First-principles data

| Formula | Symmetry | measured | Method | Bulk modulus K [GPa] |
|---|---|---|---|---|
| ScHf3 | P63/mmc | - | r2SCAN | 95 |
| CdSiP2 | I-42d | bulk modulus 97 GPa (chalcopyrite) | r2SCAN | 83 |
| orthorhombic Ti$_5$B$_6$ | Cmmm, No. 65 | - | r2SCAN | 226 |
| monoclinic Ag$_2$HgGeSeS$_3$ | Cm, No. 8 | - | r2SCAN | 53 |
| orthorhombic Sc$_3$CrC$_4$ | Immm, No. 71 | - | r2SCAN+rVV10 | 177 |
| tetragonal BaAu$_3$Si | P4/nmm, No. 129 | - | r2SCAN | 79 |
| cubic CdZn$_3$Te$_4$ | P$\bar{4}$3m, No. 215 | - | r2SCAN+rVV10 | 49 |
| HgZnSn2As4 | I-4 | - | r2SCAN+rVV10 | 61 |
| iridarsenite (IrAs$_2$) | - | - | r2SCAN | 168 |
| Ce4N3F | Cmmm | - | r2SCAN | 101 |
| rhombohedral BiScTe$_2$ | R$\bar{3}$m, No. 166 | - | r2SCAN+rVV10 | 43 |
| rhombohedral Si$_5$O(PO$_4$)$_6$ | R$\bar{3}$, No. 148 | - | r2SCAN+rVV10 | 89 |
| rhombohedral ScHf$_4$N$_5$ | R$\bar{3}$m, No. 166 | - | r2SCAN | 267 |
| monoclinic Ca$_2$Ge$_3$O$_8$ | C2/m, No. 12 | - | r2SCAN+rVV10 | 152 |
| monoclinic CuCdMn$_2$O$_6$ | C2/m, No. 12 | - | r2SCAN+U | 112 |
| triclinic Sr$_4$Al$_2$O$_6$(O$_2$) | P1, No. 1 | - | r2SCAN | 64 |
| tetragonal Mg$_2$TiIn$_4$ | I4/mmm, No. 139 | - | r2SCAN | 62 |
| Gd3AlO6 | P-1 | - | r2SCAN | 149 |
| HoCrO4Br | P-1 | - | r2SCAN+U | 71 |
| Gd3YV4O16 | C222 | - | r2SCAN+U | 135 |
| double perovskite Sr$_2$CaTeO$_6$ | - | - | r2SCAN | 121 |
| orthorhombic TmZn$_3$ | Pnma, No. 62 | - | r2SCAN | 86 |
| monoclinic Mn$_5$CrO$_8$ | C2/m, No. 12 | - | r2SCAN | 163 |
| monoclinic BaMg$_3$TiN$_4$ | Cm, No. 8 | - | r2SCAN | 114 |
| In5P3S3 | Pmm2 | - | r2SCAN | 41 |
| orthorhombic MgZnTeSe | Pca2$_1$, No. 29 | - | r2SCAN | 49 |
| orthorhombic Ti$_4$CuO$_2$ | Cmcm, No. 63 | - | r2SCAN | 193 |
| distorted perovskite CaHfS$_3$ | - | - | r2SCAN+rVV10 | 80 |
| rhombohedral NiTiF$_6$ | R$\bar{3}$, No. 148 | - | r2SCAN | 24 |
| tetragonal Li$_2$CdGeTe$_4$ | I$\bar{4}$2m, No. 121 | - | r2SCAN+rVV10 | 31 |
| monoclinic SiPN$_3$ | P2$_1$, No. 4 | - | r2SCAN | 147 |
| monoclinic NaCu$_3$F$_7$ | C2/c, No. 15 | - | r2SCAN+U | 73 |